First-principles data

Q: What does rev-vdW-DF2 give for an ordered monolayer of the sulfonic acid C8H18O3S (R-SO3H → RSO3* + H*, R = octyl, H* on a surface anion) on bare RuO2(110) surface (5.1 molecules per nm², 2 per cell) (remark: this kind of calculation missed its lab check; r2SCAN+rVV10's magnetism here may be an artefact; not every molecule is bonded to the surface; protons moved, so the layer isn't quite the equation's product; without spin, though the layer may be magnetic)?
A: The monolayer thickness (from the uncoated surface's top atom to the molecules', not counting H) is 11.8 Å.

Q: What does rev-vdW-DF2 give for an ordered monolayer of the phosphonic acid C6H6F9O3P (R-PO(OH)2 → RPO3H* + ½ H2, R = 1H,1H,2H,2H-perfluorohexyl) on bare Au(111) surface (2.75 molecules per nm², 1 per cell) (remark: this kind of calculation missed its lab check; without the herringbone reconstruction)?
A: The monolayer thickness (from the uncoated surface's top atom to the molecules', not counting H) is 9.2 Å.

Q: What does rev-vdW-DF2 give for an ordered monolayer of the alcohol C8H18O (R-OH → RO* + ½ H2, R = octyl) on bare Mo(110) (3.58 molecules per nm², 1 per cell) (remark: this kind of calculation missed its lab check)?
A: The monolayer thickness (from the uncoated surface's top atom to the molecules', not counting H) is 8.3 Å.

Q: What does rev-vdW-DF2 give for an ordered monolayer of the alkene C8H3F5 (Si-H* + R-CH=CH2 → Si-CH2CH2R*, R = pentafluorophenyl) on Si(111), with one H on each top Si atom (3.13 molecules per nm², 2 per cell) (remark: this kind of calculation missed its lab check)?
A: The monolayer thickness (from the uncoated surface's top atom to the molecules', not counting H) is 8.3 Å.